Simulation summary

When monoclinic CrMn2I6 in C2/m, #12 (-0.5% biaxial strain in the (001) plane) is calculated with r2SCAN+rVV10, the longest Mn–neighbour distance in the first coordination sphere is 2.924 Å and the lattice strain Δd/d0 of the (001) planes is 0.313 %. We ran PBEsol on orthorhombic Mn3Al5 in Cmmm, #65 (-1.5% biaxial strain in the (001) plane) and found that its longest Mn–neighbour distance in the first coordination sphere is 2.755 Å and its lattice strain Δd/d0 of the (001) planes is 1.212 %. We ran PBEsol on Fe2CoMn3 in P2/m (at 12 GPa) and found that its longest Mn–neighbour distance in the first coordination sphere is 2.414 Å and its volume change is -3.868 %. When orthorhombic HfMnCoPt in Pmmm, #47 is calculated with PBEsol, the longest Mn–neighbour distance in the first coordination sphere is 2.798 Å. We ran r2SCAN on CrMn3Ni2 in Amm2 (+1.6% biaxial strain in the (001) plane) and found that its longest Mn–neighbour distance in the first coordination sphere is 2.511 Å and its lattice strain Δd/d0 of the (001) planes is -1.415 %. When orthorhombic MnFe14Co in Cmmm, #65 (+1% uniaxial strain along [100]) is calculated with PBEsol, the longest Mn–neighbour distance in the first coordination sphere is 2.417 Å and the average transverse strain is -0.340 %. We ran PBEsol on Mo6MnFeAl4C4 in Cm (+0.8% uniaxial strain along [010]) and found that its longest Mn–neighbour distance in the first coordination sphere is 1.941 Å and its average transverse strain is -0.194 %. We ran rVV10 on monoclinic C4MnNS5 in C2/c, #15 (at 4 GPa) and found that its longest Mn–neighbour distance in the first coordination sphere is 1.833 Å and its volume change is -18.61 %.